Computed values

Crystal  Method  Remark  Activation barrier from the separately adsorbed reactants [eV]
reaction Ru(CH3)Cp(CO)2* + H* → Ru(CH3)(CO)2* + CpH* on Ru(0001)  r2SCAN+rVV10//rev-vdW-DF2  the same calculation in rev-vdW-DF2 missed its lab check; only an estimate, as no saddle converged  1.05
reaction Mo(N(CH3)2)* + O* → Mo(CH3NCH2)* + OH* on Mo(111)  optB88-vdW//rev-vdW-DF2  the same calculation in rev-vdW-DF2 missed its lab check  1.12